Formula  Case  Theory  Remark  Result
freestanding HfO2 membrane with (110) faces and 8 cation layers, derived from the monoclinic P21/c polymorph  adsorbate density 3 H2O/38 Å² on each face  r2SCAN+rVV10  not checked against measurements; sensitive to the arrangement of H; the k-mesh can miss a band edge  ionisation energy (mean of both faces) 6.16 eV; electron affinity (mean of both faces) 1.40 eV; computed band gap (counting any surface states) 4.8 eV
free-standing (011) slab of polar orthorhombic (Pca21) ZrO2 with 8 cation layers  polar c axis, F⁻ adsorption on the positive face and F-for-O substitution on the negative face, 1 of each per 38 Å² surface cell  r2SCAN+rVV10  not checked against measurements; the k-mesh can miss a band edge  ionisation energy (polarization's positive face) 8.17 eV; ionisation energy (polarization's negative face) 6.20 eV; electron affinity (polarization's positive face) 4.23 eV; electron affinity (polarization's negative face) 2.27 eV; computed band gap (counting any surface states) 3.9 eV
slab model of the antipolar orthorhombic Pbca Hf0.5Zr0.5O2 (001) surface (free-standing, 6 cation layers)  indexed on a 10.0 × 5.2 × 5.1 Å cell, Hf and Zr in alternate planes, in-plane lattice relaxed, with areas as cut, bare  one-shot HSE06 on r2SCAN+rVV10 orbitals and geometries  this method missed its lab check; the k-mesh can miss a band edge  ionisation energy (from the bulk band edge, mean of both faces) 8.06 eV